Computed values

DFT-PBEsol run on CoCu (P6̄m2, no. 187), (112̄0) surface plane, 4.9 Å thick finished: surface energy = 2.3 J/m2
DFT (r2SCAN) run on MoW₂O₉ (Cmmm, no. 65) (remark: doubtful) finished: hole mass (harmonic mean over directions) = 1.876 m_e
r2SCAN+D3(BJ) run on VOCl (Pmmn), Se substituting for Cl, under +1.5% of biaxial strain in the (001) plane, 25% Se finished: calculated gap between filled and empty levels = 0.000 eV
rigid-ion Morse (force field) run on Mg₅Zn₂O₇ (C2/m, no. 12) (remark: without LO-TO splitting) finished: top optical phonon = 658 cm-1
revTPSS run on NbMoSSe₃ (P3m1, no. 156), substitutional As on the Se site (As_Se) (site 1 of 3), site fraction 1/12 (remark: doubtful) finished: density of states within about 0.4 eV of the Fermi level = 0.535 states/eV per atom
DFT-PBE run on W₄S₇Se (P3m1, no. 156), substitutional Cl on the S site (Cl_S) (site 1 of 7), site fraction 1/28 (remark: doubtful: it includes the strain energy of another functional's geometry) finished: substitution energy = 1.7 eV
HSEsol run on NaBeAs (P63/mmc), (11-20) surface, 3.8 Å film finished: ionization energy = 4.6 eV
DFT-PBE run on GaAlN₂ (Pmc2₁, no. 26), substitutional Hg on the Ga site (Hg_Ga), site fraction 1/8 (remark: doubtful: it includes the strain energy of another functional's geometry) finished: substitution energy = 5.1 eV
DFT-PBEsol run on sodium yttrium chloride (Na₃YCl₆) (R3̄, no. 148), (112̄0) surface plane, 3.5 Å thick finished: electron affinity = 2.2 eV
DFT-PBE run on LaScAl₂O₆ (Imm2, no. 44), (100) surface plane, 5.3 Å thick (remark: doubtful: the cells may differ in a second way, such as a distortion that only some of them made, so their differences needn't come from the stated change) finished: calculated smallest direct gap = 2.998 eV
RPBE run on Ta₃Nb₄VC₂N₆ (Cm, no. 8) finished: density of states within about 0.4 eV of the Fermi level = 0.363 states/eV per atom
DFT-PBEsol run on ThCo2As2, (100) film, about 8 Å thick (on the ordered crystal's own axes), with Ru for the outermost Co finished: net moment = 0.0 μB/atom
DFT-PBE run on In₄AsP₃ (P4̄3m, no. 215), substitutional Si on the P site (Si_P), site fraction 1/12 (remark: doubtful) finished: substitution energy = 1.6 eV
hybrid DFT (HSE06) run on Mg4ZnO5 (R-3m) finished: calculated widest gap near the Fermi level = 5.263 eV, calculated gap between filled and empty levels = 5.263 eV
PBE0@PBE run on MgZn₂SeTe₂ (Imm2, no. 44), (100) surface plane, 6.4 Å thick finished: calculated band gap = 3.3 eV
DFT-PBE run on CaCdZn (Ima2, no. 46), substitutional Au on the Cd site (Au_Cd), 12.5% Au substitution finished: lattice constant a = 4.746 Å, lattice constant b = 7.984 Å, lattice constant c = 7.556 Å, mean distance from the doped site to its 10 nearest neighbours = 3.091 Å, change in volume per atom = -1.111 %
DFT (LDA) run on BiSb3S2Te4 (Cm), (010) surface, 8.3 Å film finished: calculated smallest direct gap = 0.899 eV
DFT (LDA) run on Mo2Re (Fmmm), (100) surface, 7.8 Å film (remark: doubtful: it includes the strain energy of another functional's geometry) finished: surface energy = 3.7 J/m2
PET-OMAD-S (machine-learned potential) run on CdHg₂Te₃ (P3m1, no. 156) finished: volume = 35 Å³/atom
PET-OMat-S (machine-learned potential) run on La₂Pt₃AuSn₄ (Amm2, no. 38) finished: volume = 24 Å³/atom
r2SCAN+SOC run on Cs₂ZrPAs (Immm, no. 71) finished: density of states within about 0.2 eV of the Fermi level = 1.130 states/eV per atom
HSEsol run on SnPt₃S₄Se₄ (P2/m, no. 10), neutral Pt-on-Se antisite defect (Pt_Se) (next to 1 Pt and 2 Sn), supercell of 24 atoms finished: calculated widest gap near the Fermi level = 0.612 eV, calculated gap between filled and empty levels = 0.612 eV
DFT (r2SCAN) run on LaNi2Si (R-3m), neutral Si vacancy, 32-atom cell, from the pure elements finished: defect formation energy = 3.6 eV
DFT-PBE run on ferroelectric LiNbO3 (R3c), (11-20) surface, 5.2 Å film finished: electron affinity = 2.8 eV; vs measured: LiNbO3 (R3c): electron affinity 1.5 eV
DFT-PBEsol run on Ba3SrAl2Nb2O12 (I4mm) finished: bulk modulus = 170 GPa
PBE+D3(BJ) run on TaSe2 (P63/mmc), Te substituting for Se, 1 in 16 (remark: doubtful) finished: density of states within about 0.4 eV of the Fermi level = 0.647 states/eV per atom
DFT (LDA) run on ZrSnO₄ (Cmmm, no. 65) finished: calculated widest gap near the Fermi level = 2.225 eV, calculated gap between filled and empty levels = 2.225 eV
DFT (LDA) run on In2Ga4SeS5, neutral Ga vacancy (site 3 of 4) in a sheet, 36-atom cell, from the pure elements (remark: doubtful: it includes the strain energy of another functional's geometry) finished: defect formation energy = 2.6 eV
DFT-PBEsol run on SnSiGe2 (R3m), Bi substituting for Sn, under +3% of biaxial strain in the (0001) plane ({111} on the underlying cubic axes), 1 in 7 finished: density of states within about 0.4 eV of the Fermi level = 0.157 states/eV per atom
DFT-PBE run on scheelite-type lead molybdate, (001) surface plane, 9.0 Å thick finished: ionization energy = 6.7 eV
DFT-PBEsol run on LaRu2Si2 (I4/mmm), (100) surface, 8.4 Å film finished: mean distance to the nearest neighbour = 2.513 Å, distance between the film's outermost nuclei = 6.392 Å, shortest distance between two atoms = 2.345 Å
DFT (LDA) run on TaP (P-6m2), (11-20) surface, 10.0 Å film finished: density of states within about 0.2 eV of the Fermi level = 0.523 states/eV per atom